Simulation summary

r²SCAN+rVV10 shifted to the HSE06 gap predicts that Sr3BiP (P21/c) has a calculated offset of the absorption onset above the band gap of 0.33 eV, a photon energy hν at the 10 per micron onset of direct absorption of 1.79 eV, an α at 589 nm (direct transitions only) of 27 per μm and an ideal solar cell efficiency η (thickness L = 0.5 μm, direct absorption) of 24.3 %.
r²SCAN+rVV10 shifted to the HSE06 gap predicts that Hg1 S4 Sn1 Tl2 (I-42m) has a calculated offset of the absorption onset above the band gap of 0.86 eV, a photon energy hν at the 10 per micron onset of direct absorption of 2.73 eV, an α at 589 nm (direct transitions only) of 0.11 per μm and an ideal solar cell efficiency η (thickness L = 0.5 μm, direct absorption) of 9.8 %.
r²SCAN shifted to the HSE06 gap gives Cu2In2SiS6 (Cc) a calculated offset of the absorption onset above the band gap of 0.17 eV, a photon energy hν at the 10 per micron onset of direct absorption of 2.92 eV, an α at 589 nm (direct transitions only) of 3.7 per μm and an ideal solar cell efficiency η (thickness L = 0.5 μm, direct absorption) of 23.7 %.
r²SCAN+rVV10 shifted to the HSE06 gap gives As1 Br5 Cl6 (P-1) a calculated offset of the absorption onset above the band gap of 0.14 eV, a photon energy hν at the 10 per micron onset of direct absorption of 3.00 eV, an α at 589 nm (direct transitions only) of 0.00 per μm and an ideal solar cell efficiency η (thickness L = 0.5 μm, direct absorption) of 17.1 %.
r²SCAN shifted to the HSE06 gap predicts that Hf2 K1 N3 (Cmcm) has a calculated offset of the absorption onset above the band gap of 0.00 eV, a photon energy hν at the 10 per micron onset of direct absorption of 3.69 eV, an α at 589 nm (direct transitions only) of 7.6 per μm and an ideal solar cell efficiency η (thickness L = 0.5 μm, direct absorption) of 28.1 %.
r²SCAN shifted to the HSE06 gap + SOC gives Li2 Pb1 Sb2 Sr1 (P-3m1) a calculated offset of the absorption onset above the band gap of 0.24 eV, a photon energy hν at the 10 per micron onset of direct absorption of 0.86 eV, an α at 589 nm (direct transitions only) of 68 per μm and an ideal solar cell efficiency η (thickness L = 0.5 μm, direct absorption) of 4.4 %.
r²SCAN+rVV10 shifted to the HSE06 gap gives lead sulphide (P21/m) a calculated offset of the absorption onset above the band gap of 0.30 eV, a photon energy hν at the 10 per micron onset of direct absorption of 2.65 eV, an α at 589 nm (direct transitions only) of 2.9 per μm and an ideal solar cell efficiency η (thickness L = 0.5 μm, direct absorption) of 23.6 %.
r²SCAN+rVV10 shifted to the HSE06 gap predicts that MnTiS4 (C2/m) has a calculated offset of the absorption onset above the band gap of 0.72 eV, a photon energy hν at the 10 per micron onset of direct absorption of 1.23 eV, an α at 589 nm (direct transitions only) of 28 per μm and an ideal solar cell efficiency η (thickness L = 0.5 μm, direct absorption) of 3.6 %.
r²SCAN+rVV10 shifted to the HSE06 gap gives KNaCe2S4 (Imma) a calculated offset of the absorption onset above the band gap of 0.21 eV, a photon energy hν at the 10 per micron onset of direct absorption of 5.20 eV, an α at 589 nm (direct transitions only) of 0.00 per μm and an ideal solar cell efficiency η (thickness L = 0.5 μm, direct absorption) of 8.4 %.
r²SCAN+rVV10 shifted to the HSE06 gap predicts that Ag1 Ce1 S3 Tl1 (Cmcm) has a calculated offset of the absorption onset above the band gap of 0.34 eV, a photon energy hν at the 10 per micron onset of direct absorption of 2.03 eV, an α at 589 nm (direct transitions only) of 12 per μm and an ideal solar cell efficiency η (thickness L = 0.5 μm, direct absorption) of 22.9 %.
r²SCAN+rVV10 shifted to the HSE06 gap gives Br2 Cl2 Hg1 Tl2 (C2/m) a calculated offset of the absorption onset above the band gap of 0.27 eV, a photon energy hν at the 10 per micron onset of direct absorption of 3.42 eV, an α at 589 nm (direct transitions only) of 0.00 per μm and an ideal solar cell efficiency η (thickness L = 0.5 μm, direct absorption) of 6.7 %.
r²SCAN shifted to the HSE06 gap + SOC gives Ba4 Bi2 S1 (I4/mmm) a calculated offset of the absorption onset above the band gap of 0.12 eV, a photon energy hν at the 10 per micron onset of direct absorption of 1.22 eV, an α at 589 nm (direct transitions only) of 30 per μm and an ideal solar cell efficiency η (thickness L = 0.5 μm, direct absorption) of 17.7 %.